Mo2AsS2 (space group P21/m), (0 1 0) surface, d_slab = 7.9 Å
functional: DFT-HSE06
work function Φ: 4.45 eV

SrCuAs (space group P-6m2)
functional: r2SCAN+SOC
volume: 22.4 Å³ per atom

BaUTe4 (space group C2/m), (1 0 0) surface, d_slab = 12.3 Å
functional: DFT-PBEsol
work function Φ: 3.92 eV

V4InC2As (space group P-6m2)
functional: DFT-PBEsol
density of states N(E) averaged over approximately EF ± 0.2 eV: 0.619 states/eV per atom
GH: 119.5 GPa
Young's modulus (Voigt–Reuss–Hill average): 296.2 GPa
c11: 331.4 GPa
c12: 98.99 GPa
c13: 131.1 GPa